r²SCAN+rVV10 run on N₇Si₉₃ glass (2.479 g/cc) (remark: a learned potential made the glass) finished: Cahill-Pohl minimum thermal conductivity at 300 K = 1.1 W/(m K), Cahill-Pohl minimum thermal conductivity at high temperature = 1.4 W/(m K), longitudinal speed of sound = 8.03 km/s, transverse speed of sound = 4.51 km/s
r²SCAN+rVV10 run on La₂O₃–HfO₂–Bi₂O₃ glass (35.7 mol% La₂O₃, 57.1 mol% HfO₂, 7.1 mol% Bi₂O₃) (remark: a learned potential made the glass) finished: Cahill-Pohl minimum thermal conductivity at 300 K = 0.73 W/(m K), Cahill-Pohl minimum thermal conductivity at high temperature = 0.78 W/(m K), longitudinal speed of sound = 4.26 km/s, transverse speed of sound = 2.19 km/s
r²SCAN+rVV10 run on SiO₂–La₂O₃ glass (78.8 mol% SiO₂, 21.2 mol% La₂O₃) (remark: a learned potential made the glass) finished: Cahill-Pohl minimum thermal conductivity at 300 K = 0.88 W/(m K), Cahill-Pohl minimum thermal conductivity at high temperature = 0.98 W/(m K), longitudinal speed of sound = 4.95 km/s, transverse speed of sound = 2.67 km/s
r²SCAN+rVV10 run on amorphous Hf46Si39La15 oxide (remark: a learned potential made the glass) finished: Cahill-Pohl minimum thermal conductivity at 300 K = 0.85 W/(m K), Cahill-Pohl minimum thermal conductivity at high temperature = 0.93 W/(m K), longitudinal speed of sound = 4.60 km/s, transverse speed of sound = 2.46 km/s
r²SCAN+rVV10 run on In₂O₃-SnO₂ glass (46.2 mol% SnO₂, balance In₂O₃) (remark: a learned potential made the glass) finished: Cahill-Pohl minimum thermal conductivity at 300 K = 0.88 W/(m K), Cahill-Pohl minimum thermal conductivity at high temperature = 0.98 W/(m K), longitudinal speed of sound = 4.90 km/s, transverse speed of sound = 2.48 km/s
r²SCAN+rVV10 run on HfO₂–Lu₂O₃ glass (85.7 mol% HfO₂, 14.3 mol% Lu₂O₃) (remark: a learned potential made the glass) finished: Cahill-Pohl minimum thermal conductivity at 300 K = 0.86 W/(m K), Cahill-Pohl minimum thermal conductivity at high temperature = 0.94 W/(m K), longitudinal speed of sound = 4.47 km/s, transverse speed of sound = 2.36 km/s
r²SCAN+rVV10 run on In₂O₃-doped Ga₂O₃ glass (5 mol% In₂O₃) (remark: a learned potential made the glass) finished: Cahill-Pohl minimum thermal conductivity at 300 K = 1.1 W/(m K), Cahill-Pohl minimum thermal conductivity at high temperature = 1.2 W/(m K), longitudinal speed of sound = 5.65 km/s, transverse speed of sound = 2.95 km/s
r²SCAN+rVV10 run on Te₈₆In₁₄ glass (remark: a learned potential made the glass; its conductivities tend to be high) finished: Cahill-Pohl minimum thermal conductivity at 300 K = 0.23 W/(m K), Cahill-Pohl minimum thermal conductivity at high temperature = 0.23 W/(m K), longitudinal speed of sound = 2.21 km/s, transverse speed of sound = 1.15 km/s
r²SCAN+rVV10 run on SiO₂–Na₂O glass (82.4 mol% SiO₂, 17.6 mol% Na₂O) (remark: a learned potential made the glass) finished: Cahill-Pohl minimum thermal conductivity at 300 K = 0.95 W/(m K), Cahill-Pohl minimum thermal conductivity at high temperature = 1.1 W/(m K), longitudinal speed of sound = 5.13 km/s, transverse speed of sound = 3.07 km/s
r²SCAN+rVV10 run on amorphous Ta57Zr43 oxide (remark: a learned potential made the glass) finished: Cahill-Pohl minimum thermal conductivity at 300 K = 0.90 W/(m K), Cahill-Pohl minimum thermal conductivity at high temperature = 0.99 W/(m K), longitudinal speed of sound = 4.70 km/s, transverse speed of sound = 2.54 km/s
r²SCAN+rVV10 run on Te₅₆Si₂₁Ag₁₅Se₈ glass (remark: a learned potential made the glass; its conductivities tend to be high) finished: Cahill-Pohl minimum thermal conductivity at 300 K = 0.30 W/(m K), Cahill-Pohl minimum thermal conductivity at high temperature = 0.31 W/(m K), longitudinal speed of sound = 2.62 km/s, transverse speed of sound = 1.40 km/s
r²SCAN+rVV10 run on amorphous Si58Al33Sr9 oxynitride with 50% N (remark: a learned potential made the glass) finished: Cahill-Pohl minimum thermal conductivity at 300 K = 1.3 W/(m K), Cahill-Pohl minimum thermal conductivity at high temperature = 1.7 W/(m K), longitudinal speed of sound = 7.75 km/s, transverse speed of sound = 4.38 km/s